First-principles data

a-Al$_2$O$_3$/a-In$_3$GaZn$_2$O$_8$ stack, Ga atom (bonded to 4 O at 1.83 to 1.87 Å; 2.6 Å from the defect's centre; 6.1 Å into the amorphous In3GaZn2O8 from the interface) at an O vacancy (charge 0; 6.8 Å into the amorphous In3GaZn2O8 from the interface) in a stack by HSE06 ΔSCF (remark: atoms' shifts narrowly missed their lab check; one small model of the interface; includes a wider rearrangement of the stack; atoms move off their sites) → core-level Ga 2p binding-energy shift (relative to the mean line inside the amorphous In3GaZn2O8 without the defect) -0.43 eV